Computed values

When extra O atom at an interstitial site near the amorphous HfO2/amorphous Al2O3 interface (host a-Al2O3, depth from interface 2: 0.9 Å, bonded neighbors: 2 O at q = +2, 2 Al and 2 Hf at q = -2) is calculated with HISS (remark: one site in one model; shallow levels aren't counted; the defect moves or rebonds away from this site; its depth differs with its charge), the stable charge with the Fermi level at the VBM of amorphous HfO2 is 2 e and the stable charge with the Fermi level at the CBM of amorphous HfO2 is -2 e.